Computed values

crystal, case, theory, remark, result
W substituting for Sc at the Σ5 (310)[001] symmetric tilt grain boundary in L12 Al3Sc, 1.89 solute atoms per nm², LAK + Landauer transport, the same calculation in r2SCAN missed its lab check on pure metals' clean boundaries; may not be converged, RA_doped − RA_clean 0.25 fΩ m²; area-specific resistance 2.06 fΩ m²; mean electron reflectivity 54.3 %; Landauer conductance per unit cross-sectional area 0.2637 ×10¹⁵ S/m²
bilayer of WSiGeN4 (N-Ge-N-W-N-Si-N from the bottom) on MoSi2N4 in AbBcBbA AcCbCcA stacking, "site order bottom to top, uppercase = anion, coherently strained layers", rev-vdW-DF2, not checked against measurements, E − E(AbBcBbA BaAcAaB) 72.00 meV per unit cell; interlayer separation measured between the facing planes of atoms 3.424 Å; change in electrostatic potential from the bottom vacuum to the top vacuum 541.3 mV
ferroelectric orthorhombic HfO₂, "hydrogen interstitial defect next to titanium incorporated on the hafnium sublattice (Hᵢ–Ti_Hf), charge -2, spin 1/2, about C1 symmetry, nucleus: H with 3 Hf at 1.95 to 2.54 Å and 2 O at 2.12 to 2.14 Å, part of the defect, 2.62 Å from the atom with the most spin", r2SCAN on HSE06 geometries, the electron may be partly the host's own, isotropic component of the ¹H hyperfine tensor -1.58 MHz; T(¹H) (A∥ = A_iso + 2T) 4.80 MHz; integrated spin magnetization in the atom's Voronoi volume 0.008 electrons
cubic In₂O₃, "vacant indium site next to zirconium incorporated on the indium sublattice (Va_In–Zr_In), charge -1, spin 1/2, on the In site with 6 O at a mean 2.18 Å and the In site with 6 O at a mean 2.19 Å, about C1 symmetry, nucleus: Zr with 6 O at 1.97 to 2.26 Å, part of the defect, 5.37 Å from the atom with the most spin", HSE06, this charge is never the stable one; the isotropic part is numerically unsure by about 3 MHz; the isotropic part lacks core polarization, A(⁹¹Zr) principal value (smallest in magnitude) -0.03 MHz; A(⁹¹Zr) principal value (middle in magnitude) 0.09 MHz; largest-magnitude principal value of the ⁹¹Zr hyperfine tensor 0.09 MHz